First-principles data

Compound & Symmetry & System & Theory & Result \\
\hline
double half-Heusler NiFeTi$_2$Sb$_2$ & - & - & DFT (r2SCAN) & magnetic moment 0.00 μB per atom \\
Mg3Te2Se & Cc & (101) surface & r²SCAN+rVV10 & E$_{surf}$ 0.51 J/m2 \\
Ti4Os5Ge & P4/m & (120) surface & DFT (r2SCAN) & E$_{vac}$ − E$_F$ 4.42 eV \\
Ir2Ge5 & C2/c & - & DFT (r2SCAN) & modulus of rigidity 65 GPa; E 171 GPa \\
V$_3$CsO$_6$ & P2$_1$/m & - & DFT (r2SCAN) & volume per atom 15.8 Å³ per atom \\
Li8Cd4InSn2SbTe16 & Pm & interstitial Ag & DFT (r2SCAN) & change in total magnetic moment of the cell on adding one Ag atom 0.00 μ_B \\
RbMnZnAs2 & Cccm & - & the study of a magnetic slab (r²SCAN) & increase in the most magnetic element's local moment at the surface 0.00 μ_B \\
SnSrBa & Pnma & - & hybrid DFT (HSE06) & calculated band gap 0.43 eV \\
RhGaSe$_3$ & R3m & (11$\bar{2}$0) surface plane & r²SCAN+rVV10 & E$_{surf}$ 0.94 J/m2 \\
AlRh$_4$Sc$_3$ & R$\bar{3}$m & - & DFT (r2SCAN) & mass per unit volume 7.60 g/cm³; E$_{compound}$ − E$_{competing}$ phases 21 meV/atom; cohesive energy 5.77 eV per atom; total DOS at the Fermi energy 0.18 per eV per atom \\
Ni$_3$Si & Pm$\bar{3}$m & - & r²SCAN, from the Fermi surface & direction-averaged plasma frequency 1.96 eV \\
ReVN$_3$ & Cmcm & - & DFT (r2SCAN) & incompressibility 285 GPa \\